Calculated properties

## iridium monosilicide [#62], Re impurity, element-rich limits at μi = μi(pure element) or where a vacancy formation energy reaches zero, other compounds neglected
optB86b-vdW on r2SCAN geometries results
remark: the same calculation in r2SCAN missed its lab check
activation energy for Ir-vacancy-mediated diffusion at equilibrium under Ir-rich conditions, referenced to the most stable site: 4.31 eV
equilibrium activation energy Q for diffusion via Ir vacancies in the Si-rich limit, measured from its lowest-energy site: 3.01 eV

## iridium oxide [#136], Sn impurity, element-rich limits at μi = μi(pure element) or where a vacancy formation energy reaches zero, other compounds neglected
RPBE on r2SCAN geometries results
remark: the same calculation in r2SCAN missed its lab check; this route is in doubt
activation energy for Ir-vacancy-mediated diffusion at equilibrium under Ir-rich conditions, referenced to the most stable site: 6.28 eV
equilibrium activation energy Q for diffusion via Ir vacancies in the O-rich limit, measured from its lowest-energy site: 4.46 eV